Simulation summary

When MoCu3 (Fm-3m) is calculated with EAM (force field), the volume is 13.5 A^3/atom.
When magnesium metaniobate (C2/m) is calculated with hybrid DFT (HSE06), the B_0 is 116 GPa.
When strontium aluminum niobate (I4/m) is calculated with BEEF-vdW (remark: doubtful; without LO-TO splitting), the ω_max(Γ) is 804 cm^-1.
When ordered Ca0.8Ba0.2Te (I4/mmm) is calculated with DFT (r2SCAN), the ε(0) is 13.3.
We ran WC on ordered Si0.5Ge0.5 (P4322) ([001] axis strained uniaxially by +2.4%) and found that its computed minimum direct band gap is 0.452 eV.
When potassium hexahydridosilicate (Fm-3m) is calculated with hybrid DFT (HSE06), the computed E_g is 3.08 eV.
When Hg5S2SeTe2 (R3m) is calculated with rMS-RPBEl, the computed E_g is 0.00 eV.
We ran DFT (r2SCAN) on KNa2Ag3SbP (R3m) and found that its volume is 25.2 A^3/atom.